- zinc-blende AlAs (F-43m): MS2 energy relative to the P63/mmc phase -289.3 meV atom⁻¹
- wurtzite GeC (P63mc): DFT-PBEsol (remark: doubtful: it includes the strain energy of another functional's geometry) energy relative to the Cm phase -302.0 meV atom⁻¹
- post-perovskite Ga₂O₃: DFT-PBE (remark: doubtful: it includes the strain energy of another functional's geometry) heat of formation -1.54 eV/atom; vs experiment: Ga2O3 (C2/m): formation enthalpy = -255.8 kcal/mol, or -2.219 eV/atom (298 K, combustion)
- ordered Sc₀.₅In₀.₅N (R3̄m), uniaxially strained by +1.5% along [0001]: optB88-vdW calculated E_gap 1.77 eV
- ordered Ga₀.₅Al₀.₅N (Cm): DFT-PBE calculated density 4.624 g/cm³, mean NN distance 1.919 Å, unit-cell parameter a 11.65 Å, lattice parameter b 3.174 Å, lattice parameter c 5.491 Å, β (conventional cell) 118.1 degrees
- Sc2InN3 (Immm), +2.4% biaxial strain in the (001) plane: PET-OMAD-S (machine-learned potential) lowest zone-center optical phonon frequency (negative if imaginary) 136.9 1/cm
- SnPbGe2 (P-4m2), -1.5% biaxial strain in the (110) plane: DFT-PBEsol (remark: doubtful) average DOS within approximately ±0.2 eV of the Fermi level 0.101 states/eV per atom
- TiMo (R-3m): optB88-vdW heat of formation 0.13 eV/atom
- Mo₂MnSi (molybdenum manganese silicide) (Fm3̄m): MACE-MPA-0 (machine-learned potential) (remark: not the ground state) polycrystalline shear modulus in the Voigt-Reuss-Hill approximation 43.58 GPa, modulus of elasticity (Hill average) 122.5 GPa, C11 242.1 GPa, C12 201.4 GPa, C44 72.05 GPa, Poisson's ratio νH in the Hill approximation 0.405
- LaCuOS (P4/nmm), uniaxially strained by -1.5% along [110]: DFT-PBEsol unit-cell parameter a 3.915 Å, lattice parameter c 8.432 Å, calculated density 6.439 g/cm³, mean NN distance 2.356 Å, minimum first-shell coordination distance d_min of S 2.378 Å, longest S bond length in the first coordination shell 2.378 Å; vs experiment: unstrained LaCuOS (ZrCuSiAs type, P4/nmm): a = 3.993, c = 8.553 Å; unstrained LaCuOS (P4/nmm): density = 6.14 g/cm³ (measured density)
- SnTiO₃ (tin titanium oxide) (Amm2): DFT-PBE heat of formation -2.24 eV/atom
- rock-salt SnTe (Fm-3m): rVV10 (remark: doubtful: the cell's symmetry or starting geometry may have kept it from a lower structure) mean NN distance 3.232 Å, unit-cell parameter a 6.465 Å, avg. NN distance at the Sn site (3 neighbors) 3.232 Å; vs experiment: a = 6.327 Å (NaCl type, tin-saturated)
- ordered Zr₀.₅Ti₀.₅O₂ (Cmmm): DFT (LDA) longest Ti bond length in the first coordination shell 1.979 Å
- Sc₂O₂Se (I4/mmm): WC hole eff. mass (directional harmonic avg.) 0.479 m_e
- ordered Sn₀.₃Ge₀.₇ (R3m), (0001) biaxial strain, ε = +0.75%: DFT-PBEsol average DOS within approximately ±0.2 eV of the Fermi level 0.105 states/eV per atom, ΔE vs. the undeformed cell 1.249 meV atom⁻¹, ⟨σ∥⟩ (tension positive) 0.835 GPa
- InGa₂Al₃P₆ (indium gallium aluminum phosphide) (Pm), (010) biaxial strain, ε = +1%: GLLB-SC calculated lowest direct bandgap 2.512 eV